With HSE06 on r²SCAN geometries, we obtain for a Ga atom (bonded to 4 O at 1.84 to 1.91 Å) in amorphous InGaZnO$_{4}$ cooled from the melt at 270 K/ps (no defects, quench #2) (remark: such values missed their lab check; a learned potential made the glass; the sign means little, as η is near 1) a ⁷¹Ga C_Q of -18.0 MHz.
With transition-state theory on rev-vdW-DF2//r²SCAN+rVV10, we obtain for the reaction Hf(NMe2)4 → Hf(NMe2)3* + NMe2* (Hf(NMe2)4 = tetrakis(dimethylamido)hafnium) at a full inhibitor layer of trimethoxy(propyl)silane (bound by Si(nPr)(OMe)3 → SiC6H15O3* + ½ H2; 1.8 per nm²) on clean platinum (111) surface (1.67 nm² supercell, gas pressure 10 Pa) (remark: not checked against measurements; an unconfirmed saddle; the product can fall back, so it assumes a further step that takes 1 s; with estimated vibrations) a base-10 logarithm of the per-site net rate in s⁻¹ at 150 °C, assuming no competing reactions of -15.6, a base-10 logarithm of the per-site net rate in s⁻¹ at 250 °C, assuming no competing reactions of -16.1 and a base-10 logarithm of the per-site net rate in s⁻¹ at 350 °C, assuming no competing reactions of -16.5.
With r2SCAN meta-GGA, we obtain for an O atom (bonded to 2 In and 1 Ga; 3.04 Å from the defect) at interstitial H (charge -1; as H on metal; nearest metals In at 1.9 Å, In at 2.3 Å, In at 2.9 Å, Ga at 3.1 Å and Ga at 3.4 Å) in amorphous 10:1:1 indium-gallium-zinc oxide (remark: not checked against measurements; a learned potential made the glass; usually not the lowest form at this charge; without the cell's charged background, about 0.2 eV higher per unit of positive charge; with the core hole its sign may differ) an initial-state ΔBE(O 1s) vs. the O mean in the defect-free film of 0.08 eV and an initial-state O 1s core-level binding energy shift relative to the same atom in the defect-free structure of -0.07 eV.
With rev-vdW-DF2//r²SCAN+rVV10, we obtain for the reaction Sc(PMe3)* + PMe3(g) → Sc(PMe3)2* at a top Sc atom (originally bonded to 5 F) on ScF$_{3}$(100) surface at its five-coordinated site (1.62 nm² slab cell) (remark: not checked against measurements; a state may be metastable; includes a rearrangement of the surface) an energy of reaction for ligand uptake of 0.96 eV.